Al4Ir3Pt (110) (P4/mmm), film thickness 6.2 Å | HSE06 | E_vac − E_F 4.95 eV
ordered In0.75Al0.25P (11-20) (R-3m), film thickness 5.7 Å | PBEsol | E_vac − E_F 4.73 eV
Ge2Ni3Pd3Si (10-10) (P-62m), film thickness 10.7 Å | HSE06 | E_vac − E_F 4.60 eV
B2NiRh3 (100) (C2/m), film thickness 16.4 Å | r2SCAN+rVV10 | E_vac − E_F 4.89 eV
IrPt (001) (I41/amd), film thickness 15.5 Å | r²SCAN | E_vac − E_F 5.71 eV
AgF12Ta2 (P-1), two-dimensional structure, number of layers: 2 | rVV10 | E_vac − E_F 8.87 eV
Al3Pt (100) (Pnma), film thickness 6.8 Å | HSE12s | E_vac − E_F 4.02 eV
Ge4HfSc (010) (Amm2), film thickness 7.6 Å | PBEsol | E_vac − E_F 4.45 eV